With r2SCAN, we obtain for a Zn atom (bonded to 4 O and 1 H; to 3 O without the defect; 1.74 Å from the defect) at an O vacancy holding two H (charge +2; as one H on metal and a hydroxyl; the missing O was bonded to 1 Ga and 2 Zn; nearest metals Ga at 2.1 Å, Zn at 2.2 Å, Zn at 2.5 Å, Zn at 3.3 Å and Ga at 3.9 Å) in amorphous InGaZnO4 with a low mass density of 5.53 g cm⁻³ (remark: not checked against measurements; a learned potential made the glass; without the cell's charged background, about 0.2 eV higher per unit of positive charge; with the core hole its sign may differ) an initial-state Zn 1s core-level shift (CLS) from the mean Zn binding energy in the defect-free film of 0.42 eV and an initial-state ΔBE(Zn 1s) vs. the same atom without the defect of 0.35 eV.